First-principles data

amorphous HfO2 with 6.7 OH per nm², carrying the product of Mo(cht)(CO)3 → Mo(cht)(CO)2* + CO, reaction Mo(cht)(CO)2* + H2 → MoH(cht)(CO)2* + H* (with that H on an atom that held the fragment, with further changes of bonds), 1.19 nm² cell
functional: HSE06-D3(BJ)//r²SCAN+rVV10
remark: not checked against measurements; one patch of a glass that a learned potential made; other bonds change too; the precursor's own reaction is doubtful; the reference surface relaxed to a lower form; the saddle may be that of another motion; the surface rearranged as it relaxed
ΔE‡ (from the adsorbed state): 0.90 eV
transition-state level, with the zero of energy at the separated reactants: 0.78 eV

Si(100)-(2×1), with one Cl on each dimer atom, reaction Hf(NEtMe)4 → Hf(NEtMe)3* + NEtMe* (opening one of the surface's Si-Si bonds; Hf(NEtMe)4 = tetrakis(ethylmethylamido)hafnium), 1.18 nm² cell
functional: rev-vdW-DF2//r²SCAN+rVV10
remark: r2SCAN+rVV10 missed its lab check on barriers; a higher saddle may lie on the way; a lower path may exist; an electron probably moves on adsorption; crowded by its periodic images
ΔE‡ (from the adsorbed state): 3.14 eV

clean Ru(0001) surface, reaction [C4H6O2]H* + RuO4 → [C4H6O2]ORuO2(OH)* at a full inhibitor layer of butanoic acid (bound by nPrCOOH → C4H7O2* + ½ H2; 6.3 per nm²), less one molecule per cell,, in-plane cell area 1.57 nm², pressure of the gas 10 Pa
functional: transition-state theory on optB88-vdW//r²SCAN+rVV10
remark: not checked against measurements; an unconfirmed saddle; the adsorbed precursor is ionized, so this holds only at about one per cell; with estimated vibrations
log10(k/s⁻¹) from the adsorbed state at 250 °C: -3.6

amorphous SiO2 with 4.1 OH/nm², reaction O-H* + Si(NCO)4 → O-Si(NCO)3* + HNCO at a full inhibitor layer of (dimethylamino)trimethylsilane (bound by SiMe3(NMe2) + H* → SiC3H9* + C2H7N; 2.8 per nm²), in-plane cell area 1.45 nm², pressure of the gas 10 Pa
functional: transition-state theory on ωB97M-V//r²SCAN+rVV10
remark: not checked against measurements; one patch of a glass that a learned potential made; the slab has a lower form; with estimated vibrations
log10 of the net rate per site in s⁻¹ at 150 °C, ignoring competing reactions: -25.1
log10 of the net rate per site in s⁻¹ at 250 °C, ignoring competing reactions: -21.0
log10 of the net rate per site in s⁻¹ at 350 °C, ignoring competing reactions: -18.2

bare TiN(100), reaction [C3H4F3S]* + Ru(tmm)(CO)3 → [C3H4F3S]Ru(tmm)(CO)2* + CO (Ru(tmm)(CO)3 = tricarbonyl(trimethylenemethane)ruthenium) at a full inhibitor layer of CF3C2H4SH (bound by CF3C2H4SH → C3H4SF3* + ½ H2; 5.6 per nm²), 1.78 nm² cell, gas at 10 Pa
functional: transition-state theory on optB88-vdW//r²SCAN+rVV10
remark: not checked against measurements; from a constrained structure, not a true saddle; with estimated vibrations
Arrhenius E_a of the reaction from the adsorbed state at 250 °C: 8.09 eV
log10(k/s⁻¹) from the adsorbed state at 250 °C: -66.7
log10 of the reaction probability at 250 °C: -81.7

clean Cu(111) surface, H2O adsorbed on a full inhibitor layer of isopropanol (bound by iPrOH → C3H7O* + ½ H2; 3.4 per nm²), in-plane cell area 1.48 nm², pressure of the gas 10 Pa
functional: transition-state theory on r²SCAN+rVV10
remark: this method missed its lab check on layers' densities and losses
log10(θ) at adsorption-desorption equilibrium for the intact molecule, 250 °C, reactions ignored: -6.5

clean W(110) surface, reaction MoCp2H2 → MoH(C5H5)2* + H* (MoCp2H2 = bis(cyclopentadienyl)dihydridomolybdenum) at a full inhibitor layer of aniline (bound by aniline → C6H6N* + ½ H2; 2.7 per nm²), 1.48 nm² periodic slab model
functional: optB88-vdW//r²SCAN+rVV10
remark: not checked against measurements; a spectator ligand has slipped on or left its metal; other bonds change too; the inhibitors move aside, over an unknown barrier
final-state energy with products adsorbed, relative to reactants at infinite separation: 0.43 eV

Cl-covered Si0.5Ge0.5(100)-(2×1) in which both atoms of every dimer carry one Cl each, reaction Si3H8 → SiH(SiH3)2* + H*, 1.22 nm² periodic slab model
functional: rev-vdW-DF2//r²SCAN+rVV10
remark: not checked against measurements; one random arrangement of the alloy
final-state energy with products adsorbed, relative to reactants at infinite separation: 0.19 eV